{"formula": "trigonal ordered SnSi0.5Ge0.5Te3", "sg": "P31m, No. 157", "xc": "r2SCAN+rVV10", "DOS within ~0.4 eV of E_F [states/eV per atom]": 0.328, "E_mix (ref. SnSiTe3 and SnGeTe3, both P-31m) [meV per atom]": 0.701}
{"formula": "orthorhombic SrAu3Sn3", "sg": "Pmmn, No. 59", "case": "(010) surface, 11.2 Å film", "xc": "HSE06", "workfunction [eV]": 3.96}
{"formula": "Rh3Al", "sg": "I4/mmm", "case": "(100) surface, 3.8 Å film", "xc": "LDA", "remark": "doubtful: it includes the strain energy of another functional's geometry", "surface formation energy [J m-2]": 2.85}
{"formula": "monoclinic MnPd10", "sg": "C2/m, No. 12", "xc": "PBEsol", "DOS within ~0.4 eV of E_F [states/eV per atom]": 1.422, "spin polarization around the Fermi energy [%]": 10.13, "maximum local spin moment [μ_B]": 3.872}
{"formula": "cubic La3Cu3Bi4", "sg": "I-43d, No. 220", "case": "substitutional Se on the Bi site, 1 in 16", "xc": "r²SCAN", "remark": "doubtful", "substitution energy E_sub [eV]": -0.61}
{"formula": "orthorhombic ordered Mg0.5Cd0.5S0.5Se0.5", "sg": "Pmn21, No. 31", "case": "(100) surface, 4.2 Å film", "xc": "HSE06", "mean NN distance [Å]": 2.428, "slab thickness between the outermost nuclei [Å]": 2.710, "minimum nearest-neighbour distance [Å]": 2.368}
{"formula": "monoclinic Co2Ge3O8", "sg": "C2/m, No. 12", "xc": "PBEsol+DMFT", "highest long-lived on-site d-electron moment in the paramagnetic (PM) phase [μ_B]": 2.915, "largest equal-time local magnetic moment of any d shell [μ_B]": 2.932}
{"formula": "sphalerite ZnTe", "case": "substitutional Pd on the Zn site, 1 in 16", "xc": "HSE06", "remark": "doubtful", "total magnetic moment per cell [μ_B]": 0.250, "maximum local spin moment [μ_B]": 0.083}
{"formula": "orthorhombic V3Ru5", "sg": "Pbam, No. 55", "xc": "r²SCAN", "unit cell dimension a [Å]": 5.206, "cell length b [Å]": 10.06, "cell parameter along the c axis [Å]": 4.110}
{"formula": "SnZnSSe", "case": "substitutional Ga on the Zn site in a sheet, 1 in 9", "xc": "AM05", "calculated largest spacing between adjacent energy levels near the Fermi level [eV]": 1.600, "calculated E_gap (HOMO-LUMO) [eV]": 0.000}
{"formula": "IrCo2Pt", "sg": "P4/nmm", "case": "Ga substituting for Pt, 1 in 8", "xc": "r²SCAN", "unit cell dimension a [Å]": 3.747, "cell parameter along the c axis [Å]": 7.429, "mean dopant-site bond length (CN = 12) [Å]": 2.712, "relative change in volume per atom [%]": -0.182}
{"formula": "rhombohedral Ag4In", "sg": "R-3m, No. 166", "xc": "PBEsol", "average volume per atom [Å³ per atom]": 17.9}
{"formula": "tetragonal InAl2NP2", "sg": "I-4m2, No. 119", "case": "(100) surface, 9.4 Å film", "xc": "LDA", "EA [eV]": 4.53}
{"formula": "Fe5Co", "sg": "P-3m1", "xc": "r²SCAN", "magnetization M [μB/atom]": 2.49}
{"formula": "tetragonal Mn4CoAl5", "sg": "P4/mmm, No. 123", "case": "(110) surface, 7.8 Å film", "xc": "HSE06", "remark": "doubtful", "spin polarization around the Fermi energy [%]": -43.33}
{"formula": "rock salt PbTe", "sg": "Fm-3m, No. 225", "case": "substitutional vanadium on the Pb site, 1 in 16", "experiment": "undoped PbTe (Fm-3m): band gap 0.31 eV (direct)", "xc": "DD-RSH-CAM", "calculated largest spacing between adjacent energy levels near the Fermi level [eV]": 1.187, "calculated E_gap (HOMO-LUMO) [eV]": 1.187, "total magnetic moment per cell [μ_B]": 3, "maximum local spin moment [μ_B]": 2.722}